r2SCAN ΔSCF on r2SCAN+rVV10 geometries gives a surface W atom (bonded to 10 W, and to 3 C of the adsorbate; 0.1 Å above the adsorbate-free surface's top heavy atom) beside intact adsorbed (benzene)(1,3-cyclohexadiene)ruthenium on uncovered (110) face of tungsten (adsorbate coverage of 0.88 per nm²) (remark: its lab check passed, but had no case like this; partly dissociated, with a bond stretched by over 18%) a W 4f7/2 binding energy (referenced to the Fermi level, calibrated to one measured line) of 31.29 eV, a W 4f7/2 binding energy shift relative to the substrate peak of -0.10 eV, a ΔBE_initial(W 4f7/2) vs. substrate peak of 0.00 eV and a final-state relaxation term in BE(W 4f7/2) − BE(substrate W 4f7/2) of -0.10 eV.